{"formula": "Be2SnSiAs4", "sg": "#82", "xc": "r²SCAN+rVV10", "modulus of rigidity (G) [GPa]": 54, "elastic modulus (E) [GPa]": 130}
{"formula": "RhIr2", "sg": "#194", "xc": "DFT-r2SCAN", "modulus of rigidity (G) [GPa]": 196, "elastic modulus (E) [GPa]": 495}
{"formula": "Ca8Gd15AuO32", "sg": "#12", "xc": "DFT-r2SCAN", "modulus of rigidity (G) [GPa]": 42, "elastic modulus (E) [GPa]": 111}
{"formula": "BiB2AsO6", "sg": "P1", "xc": "DFT-r2SCAN", "modulus of rigidity (G) [GPa]": 21, "elastic modulus (E) [GPa]": 55}
{"formula": "KNaAl2Te2Se2", "sg": "#15", "xc": "r²SCAN+rVV10", "modulus of rigidity (G) [GPa]": 8, "elastic modulus (E) [GPa]": 20}
{"formula": "CaSc4O6", "sg": "#63", "xc": "DFT-r2SCAN", "modulus of rigidity (G) [GPa]": 83, "elastic modulus (E) [GPa]": 213}
{"formula": "Pt3Rh6Se16", "sg": "#10", "xc": "r²SCAN+rVV10", "modulus of rigidity (G) [GPa]": 17, "elastic modulus (E) [GPa]": 47}
{"formula": "BaSrGaTaO6", "sg": "#216", "xc": "DFT-r2SCAN", "modulus of rigidity (G) [GPa]": 99, "elastic modulus (E) [GPa]": 250}
{"formula": "Mn2InN", "sg": "#166", "xc": "DFT-r2SCAN", "modulus of rigidity (G) [GPa]": 44, "elastic modulus (E) [GPa]": 113}
{"formula": "NiPtSiP2Se", "sg": "#29", "xc": "r²SCAN+rVV10", "modulus of rigidity (G) [GPa]": 104, "elastic modulus (E) [GPa]": 254}
{"formula": "K2MgO2", "sg": "Ibam", "xc": "DFT-r2SCAN", "modulus of rigidity (G) [GPa]": 16, "elastic modulus (E) [GPa]": 44}
{"formula": "Cu2Ta4O11", "sg": "#15", "xc": "r²SCAN+U", "modulus of rigidity (G) [GPa]": 49, "elastic modulus (E) [GPa]": 136}